{"compound": "W on Ga's site with added H near the interface of amorphous Al2O3 on β-Ga2O3(-201)", "system": "site 7.0 Å deep in the β-Ga2O3 layer from interface 1", "method": "HSE06 hybrid DFT", "remark": "one site in one model; the passivant doesn't stay bonded at the defect; not checked against measurements", "binding energy (positive if bound) relative to interstitial H 4.3 Å into the β-Ga2O3 (Fermi level at mid-gap of β-Ga2O3) [eV]": -0.80}